rSCAN predicts that ordered ZnSe₀.₅S₀.₅ (space group P-4m2, #115) has a ZnS–ZnSe mixing energy (F-43m endmembers as reference) of 10.38 meV/atom.